Formula & Symmetry & Case & Method & Result \\
\hline
copper zinc silicon sulfide & Pc & biaxial ε$_∥$ = -3%, (001) plane & HSE06 & distance from S to its farthest first-shell neighbor 2.391 Å; strain along the (001) plane normal 3.059 % \\
sulfur & P2$_1$/c & biaxial ε$_∥$ = -1%, (010) plane & r2SCAN+D3(BJ) & distance from S to its farthest first-shell neighbor 2.197 Å \\